Computed values

CdTe/Cd0.75Mg0.25Te, strained to CdTe (001) by HSE06 with spin–orbit coupling -> ΔE_c (Cd0.75Mg0.25Te relative to CdTe) 0.225 eV, ΔE_v (CdTe relative to Cd0.75Mg0.25Te) 0.152 eV, calculated energy gap of CdTe 1.27 eV, calculated energy gap of Cd0.75Mg0.25Te 1.64 eV
film of hexagonal Ru(0001) on hexagonal BeO(11-20), fit 4 by r2SCAN+rVV10 (remark: this method failed a lab check: work of separation) -> work of interfacial separation 0.925 J m⁻²
film of trigonal SiTe2(0001) on rock-salt NaH(100), fit 2 by r2SCAN+rVV10 (remark: this method failed a lab check: work of separation) -> work of interfacial separation 0.252 J m⁻²
Ti2Ge (space group P-62m) by r2SCAN -> bulk elastic modulus 141 GPa
film of monoclinic HfZrO4(001) [ferroelectric hafnia (100)] on cubic BaTe(100) by r2SCAN+rVV10 -> work of interfacial separation 0.861 J m⁻², minimum atom–atom distance between film and substrate 2.81 Å, interfacial dipole 1.07 eV
In0.1875Ga0.8125As0.5625P0.4375/In0.5Al0.5P, strained to GaAs (001) by HSE06 with spin–orbit coupling -> ΔE_c (In0.5Al0.5P relative to In0.1875Ga0.8125As0.5625P0.4375) 0.0857 eV, ΔE_v (In0.1875Ga0.8125As0.5625P0.4375 relative to In0.5Al0.5P) 0.591 eV, calculated energy gap of In0.1875Ga0.8125As0.5625P0.4375 1.52 eV, calculated energy gap of In0.5Al0.5P 2.20 eV
Imma Zn2SnO4(101) [spinel (111)] on P63mc AlN(0001)A by r2SCAN+rVV10 -> work of interfacial separation 4.52 J m⁻², minimum atom–atom distance between film and substrate 1.80 Å, interfacial dipole 0.455 eV
zirconium monotelluride (space group I41md, #109), (103) facet by r2SCAN -> surface energy per unit area 1.13 J m⁻²